DFT results

GGA-PBEsol gives Al-doped rutile TiO₂ with 2 Al replacing Ti and 1 O vacancy per 16 formula units (lowest-energy arrangement considered, +1% biaxial epitaxial strain, (101) film, SG P1, axes as in ideal rutile) (remark: the same calculation in r2SCAN+rVV10 missed its lab check; the rutile cell can't hold a distortion that may lower it; for one orientation of the dopants; the cell is polar, so this may be a frozen ferroelectric's response; r2SCAN+rVV10 missed a lab check of how strain shifts anatase's soft mode; undoped rutile TiO2 comes out much too soft) a soft-mode frequency ωs in the a direction of 72 cm⁻¹, a soft TO mode frequency for E ∥ b of 72 cm⁻¹, a soft-mode frequency (E ∥ c) of 72 cm⁻¹, a fraction of the a-axis ionic permittivity due to the soft mode of 0.43, a soft-mode fraction of the ionic dielectric tensor component ε_ion,bb of 0.46 and a fraction of the c-axis ionic permittivity due to the soft mode of 0.19.

HSE predicts that the v_Al–v_O center in theta-alumina (charge +2, spin 3/2, on the Al site with 4 O at a mean 1.77 Å and the O site with 3 Al at a mean 1.83 Å, about Cs symmetry, nucleus: O with 3 Al at 1.79 to 1.94 Å, 4.77 Å from the atom with the most spin, mean of 2 alike) (remark: the ground state is unsure) has a Fermi contact hyperfine coupling a_iso of ¹⁷O of -13.3 MHz, an anisotropic ¹⁷O hyperfine coupling constant b (A∥ = a + 2b) of -24.7 MHz, a ¹⁷O NQCC of -6.21 MHz, an EFG asymmetry (Vxx − Vyy)/Vzz of 0.45, a net spin within the atom's Voronoi cell of 0.451 electrons and a local s-channel spin population (PAW-sphere projection) of 0.008 electrons.

B2GP-PLYP-D3(BJ)//ωB97X-D3(BJ) predicts that the gas-phase dissociative ionization e⁻ + Ga(NMe2)2 → Ga(NMe2) + NMe2⁺ + 2 e⁻ (remark: not checked against measurements; a ground state's spin is unsure; the ion is taken intact, though it has a lower isomer) has a thermochemical reaction threshold ΔE(0 K) of 9.88 eV.

r²SCAN gives substitutional Fe on the Ir site at the (111) intrinsic stacking fault in iridium (Ir) [Fm-3m, #225] (remark: not checked against measurements) a ΔE_seg (site adjacent to the fault plane, nearest position, negative = segregation favored) of -0.291 eV.